Calculated properties

RPBE gives the neutral point defect N_i in Hf3Ge2 (hafnium germanide) (#127) (30-atom supercell) a DOS near E_F (about ±0.4 eV) of 0.496 states/eV per atom. GGA-PBEsol gives a neutral La vacancy in LaTh3Zn2 (Fmm2) (24-atom cell) a DOS near E_F (about ±0.4 eV) of 1.220 states/eV per atom. GGA-PBE gives the hexagonal close-packed Zn (11-20) surface (9.2 Å slab) (remark: doubtful) a DOS near E_F (about ±0.4 eV) of 0.384 states/eV per atom. GGA-PBE gives ordered In0.75Ga0.25Te (#2) a DOS near E_F (about ±0.4 eV) of 0.413 states/eV per atom. DFT-LDA gives the point defect As_S (next to 3 W) in WTaS2Se2 (#156) (12.5% As-doped, under -2.4% (0001) epitaxial strain) a DOS near E_F (about ±0.4 eV) of 0.505 states/eV per atom. r2SCAN meta-GGA predicts that PtPdCd2 (C2/m) has a DOS near E_F (about ±0.4 eV) of 0.424 states/eV per atom. optB88-vdW predicts that the point defect As_S (site 3 of 3) in WNbS3Se (#156) (8.33% As-doped) (remark: doubtful) has a DOS near E_F (about ±0.4 eV) of 0.499 states/eV per atom. DFT-LDA gives Mg2CuAg3 (R-3m) a DOS near E_F (about ±0.4 eV) of 0.386 states/eV per atom. GGA-PBEsol gives the point defect Pb_Ag in ScAgSn intermetallic (#189) (16.7% Pb-doped) a DOS near E_F (about ±0.4 eV) of 0.558 states/eV per atom. GGA-PBEsol predicts that Hf2ZrAl (Pmm2) has a DOS near E_F (about ±0.4 eV) of 0.922 states/eV per atom. GGA-PBE predicts that the point defect Ga_Pt in NiAs-type PtSb (1 of 16 replaced) has a DOS near E_F (about ±0.4 eV) of 0.483 states/eV per atom. AM05 gives the point defect As_Si in WGeSi (#129) (1 of 8 replaced) a DOS near E_F (about ±0.4 eV) of 0.220 states/eV per atom.